Within WC, Si substituting for Ga in Sc3Ga (space group Pm-3m) (25% Si) is found to have a density of states N(E) averaged over approximately EF ± 0.4 eV of 1.298 states/eV per atom.
Within DFT-PBEsol, the Fe-Pd compound Fe3Pd5 (space group P4/mmm, tetragonal) is found to have a density of states N(E) averaged over approximately EF ± 0.4 eV of 0.788 states/eV per atom, a spin polarization near EF of -49.82 % and a maximum local spin moment of 3.063 μB.
Within DFT-PBEsol, the Ba-Sr-Ca compound Ba3Sr2Ca (space group Cmmm, orthorhombic) is found to have a density of states N(E) averaged over approximately EF ± 0.4 eV of 1.405 states/eV per atom.
Ta substituting for Ti in Zr3Ti3GeSi2 (space group P31m) (1 in 9) was studied in hybrid DFT (HSE06), where its density of states N(E) averaged over approximately EF ± 0.4 eV equals 0.410 states/eV per atom.
A neutral Mo vacancy (next to 4 Al, 2 Cu and 8 Mo) in Mo5CuAl2 (space group P-4m2) (32-atom cell) was studied in DFT (r2SCAN), where its density of states N(E) averaged over approximately EF ± 0.4 eV equals 0.595 states/eV per atom.
Within DFT (LDA), Al substituting for Ga in Y2GaTe (space group C2/c) (1 in 10) is found to have a density of states N(E) averaged over approximately EF ± 0.4 eV of 0.607 states/eV per atom.
Within DFT (r2SCAN), Sc5As4Se (space group C2/m, monoclinic) is found to have a density of states N(E) averaged over approximately EF ± 0.4 eV of 0.223 states/eV per atom.
Within rev-vdW-DF2, Ge on the Si site (GeSi) in UFe2CSi (space group Cmcm, orthorhombic) (25% Ge) is found to have a density of states N(E) averaged over approximately EF ± 0.4 eV of 1.334 states/eV per atom, a spin polarization near EF of 17.78 %, a net spin magnetic moment per cell of 3.172 μB and a maximum local spin moment of 0.869 μB.
A neutral As-on-Te antisite (AsTe) in Sc8As3PTe3 (space group R-3m, rhombohedral) (30-atom cell) was studied in hybrid DFT (HSE06), where its density of states N(E) averaged over approximately EF ± 0.4 eV equals 0.411 states/eV per atom.
Si on the C site (SiC) in Sc2C (discandium carbide) (space group P-3m1, trigonal) (1 in 9) was studied in DFT (LDA), where its density of states N(E) averaged over approximately EF ± 0.4 eV equals 0.900 states/eV per atom.
Within mBEEF, a neutral La vacancy (next to 2 P, 1 Sb and 3 Te) in La8SbP3Te4 (space group R-3m) (32-atom cell) is found to have a density of states N(E) averaged over approximately EF ± 0.4 eV of 0.389 states/eV per atom.
A neutral Ga-on-Mo antisite in Mo6PtGa (space group Pm-3) (32-atom cell) was studied in r2SCAN-L, where its density of states N(E) averaged over approximately EF ± 0.4 eV equals 0.724 states/eV per atom.
GdYCuO4 (space group Cmcm) was studied in hybrid DFT (HSE06), where its density of states N(E) averaged over approximately EF ± 0.4 eV equals 0.087 states/eV per atom, its spin polarization near EF equals 2.83 % and its maximum local spin moment equals 6.922 μB.
the Fe-Co-Pd compound Fe10CoPd (space group C2/m, monoclinic) was studied in hybrid DFT (HSE06), where its density of states N(E) averaged over approximately EF ± 0.4 eV equals 0.314 states/eV per atom, its spin polarization near EF equals -24.05 %, its maximum local spin moment equals 3.291 μB and its enthalpy of mixing ΔH_mix from the Cmmm end members Fe5Co and Fe5Pd equals -1.452 meV/atom.
the titanium cobalt boride TiCo2B4 (space group Immm, orthorhombic) was studied in r2SCAN+rVV10, where its density of states N(E) averaged over approximately EF ± 0.4 eV equals 0.440 states/eV per atom.
Within r2SCAN+D3(BJ), Al on the Ga site (AlGa) in Sr-Zn-Ga compound SrZn3Ga (space group I4mm, tetragonal) (1 in 5) is found to have a density of states N(E) averaged over approximately EF ± 0.4 eV of 0.411 states/eV per atom.